bromine-modified monoclinic HfO2(-111) (formerly bare, O substituted by 2 Br, 3.1 per nm²), recoil ejection of HfBr2 from the surface, kick along the outward normal to the group HfBr2 as a whole with ligands that it shared with its neighbours, which has 4 Hf-O and 3 Br-Hf bonds to the surface and whose Hf lies 2.50 Å below the highest atom, 1.31 nm² cell at 0 K, one trajectory after a recoil of 30.62 eV, the departing fragment being the kicked atoms with any ligands that hung on them, less any that have broken away by r2SCAN molecular dynamics => maximum restoring force on the departing fragment 7.77 eV/Å, upward displacement of the departing fragment at the peak retarding force 0.92 angstrom
surface of amorphous InGaZnO4, initially bare, where 7.7 O per nm² are each replaced by 2 F, recoil ejection of ZnF from the surface, kick along the outward normal to the group ZnF as a whole with ligands that it shared with its neighbours, which has 1 Zn-O, 3 Zn-F and 1 F-Ga bonds to the surface and whose Zn lies 1.01 Å below the highest atom, 1.16 nm² cell at 0 K, one trajectory after a recoil of 7.113 eV, the departing fragment being the kicked atoms with any ligands that hung on them, less any that have broken away by r2SCAN molecular dynamics (remark: may be off, as the trajectory didn't conserve energy well; a learned potential made the glass) => maximum restoring force on the departing fragment 2.72 eV/Å, upward displacement of the departing fragment at the peak retarding force 0.65 angstrom